Calculated properties

Formula; Space group; Case; Theory; Remark; Result
clean NiSi(010) (Pnma setting, b the shortest axis); -; "surface Ni atom (bonded to 5 Si, and to Hf of the adsorbate; 0.2 Å below the adsorbate-free surface's top heavy atom) beside intact adsorbed HfCl4, surface coverage 0.89 nm⁻²"; RPBE ΔSCF on r²SCAN+rVV10 geometries; "its lab check passed, but had no case like this; the thin slab distorts; the surface is metastable, as it has a lower form; its calibration, in a metal, may not carry over"; Ni 2p3/2 core-level binding energy relative to E_F (calibrated against one experimental peak) 853.78 eV
Ir; Fm-3m; tellurium on the iridium sublattice at the γ_us configuration for (111) slip by 1/6[11-2]; DFT (r2SCAN); not checked against measurements; "E_seg at the site nearest the fault plane, negative for binding -0.518 eV; change in fault energy per 1% of sites, estimated for a dilute random solid solution -32.0 mJ/m²"
rough (110) surface of CsCl-type OsAl with 0.5 ML of self-adatoms on random lattice sites; -; arithmetic mean, n = 2 samples, simulation cell 102 Å² in area; PBEsol + Boltzmann transport; "the same calculation in r2SCAN missed its lab check on pure metals; the bare face reconstructs in this cell"; "fraction of drift momentum lost in surface scattering, 1 - p (0 if specular) 0.777; resistivity size-effect coefficient per surface, Δρ × t, thick-film limit, average over current directions 8.43 μΩ cm nm; surface-scattering contribution to the resistivity–thickness product per surface, thick-film limit, current along [001] 4.64 μΩ cm nm; surface-scattering contribution to the resistivity–thickness product per surface, thick-film limit, current along [1-10] 12.25 μΩ cm nm"
clean monoclinic ZrO2(-111) surface; -; reaction Zr* + iPrOH(g) → Zr(OiPr)* + H* (on O) at a top Zr atom (originally bonded to 6 O), surface area of 1.33 nm² per cell; rev-vdW-DF2//r²SCAN+rVV10; not checked against measurements; ΔE of ligand uptake -1.62 eV
TiN(111), with a full layer of O in the places of the next N, and H on one O in three; -; "N atom (in C8H27MoN4; bonded to 2 C and Mo) of reacted Mo(NMe2)4 (turned into C8H27MoN4 (with H3 from the slab, on O)), coverage 1.08 per nm²"; r²SCAN ΔSCF on r²SCAN+rVV10 geometries; "its lab check passed, but had no case like this; an idealized termination; other products may be lower"; initial-state part of BE(N 1s) − BE(substrate N 1s) 0.70 eV
gas-phase dissociative ionization e⁻ + GeMe(OMe)3 → GeMe(OMe)2⁺ + OCH3 + 2 e⁻; -; -; r²SCAN-D4//ωB97X-D3(BJ); not checked against measurements; minimum energy thermochemically required for the reaction at 0 K 10.32 eV
La3Ru8B6; Fmmm; r2SCAN-relaxed structure, a < b < c; DFT (r2SCAN); -; G/A (ballistic) across (111) 0.543 ×10¹⁵ S/m²
gaseous WOCl⁺; -; triplet, cation of: chlorooxotungsten; ωB97X-D3(BJ); -; "ω_1 (harmonic, 3 modes in ascending order) 209 cm-1; ω_2 (harmonic, 3 modes in ascending order) 474 cm-1; ω_3 (harmonic, 3 modes in ascending order) 1148 cm-1"
Al/Sc-terminated Al3Sc(111) with one Sc atom 2.6 Å below the surface replaced by Cu; -; -; rev-vdW-DF2; -; "h_Cu above the clean-surface top atomic plane -2.52 angstrom; off-site displacement of Cu 0.08 angstrom; Cu–Al NN distance 2.79 angstrom; net Bader charge of Cu -0.54 e; maximum displacement of the host atoms 0.13 angstrom"
the gas-phase reaction Si(CH3)3(N(CH3)2) + Si(OH)3(Si(OH)3) → Si(CH3)3(Si(OH)3) + Si(OH)3(N(CH3)2); -; "second reactant: a molecular model of an oxygen vacancy, which is an Si-Si bond; surface modeled: silica"; ωB97M-V//ωB97X-D3(BJ); -; "Eckart tunneling coefficient of the highest-lying transition state at 100 °C 1; Eckart tunneling coefficient of the highest-lying transition state at 200 °C 1; Eckart tunneling coefficient of the highest-lying transition state at 300 °C 1; Eckart tunneling coefficient of the highest-lying transition state at 400 °C 1"
zinc-blende GaSb; F-43m; Si on Sb's site, with the pure elements as reservoirs; hybrid DFT (HSE06); "an unsure finite-size correction; not checked against measurements"; "defect formation energy at mid-gap 0.53 eV; thermodynamically stable charge state at E_F = E_VBM + E_g/2 -1 e; charge-state -1 formation energy (E_F at the VB maximum) 0.97 eV"
amorphous Si4O5N2; -; one Ne atom, at one cell's bottleneck, in a ring of 6 Si, 3 N and 3 O atoms, centred 2.05 Å from the nearest atom of the undisturbed glass, closest contact Ne to O 2.38 Å; transition-state theory on r²SCAN+rVV10; "not checked against measurements; a learned potential made the glass; the top is approximate, as no saddle converged; uncertain by an order of magnitude or more; a real film may be far more permeable"; "log10 permeability coefficient (mol m⁻¹ s⁻¹ Pa⁻¹) for that cell at 25 °C, dilute gas -22.2; log10 permeability coefficient (mol m⁻¹ s⁻¹ Pa⁻¹) for that cell at 200 °C, dilute gas -19.0; log10 permeability coefficient (mol m⁻¹ s⁻¹ Pa⁻¹) for that cell at 400 °C, dilute gas -17.4; log10 permeability coefficient (mol m⁻¹ s⁻¹ Pa⁻¹) for that cell at 900 °C, dilute gas -15.7"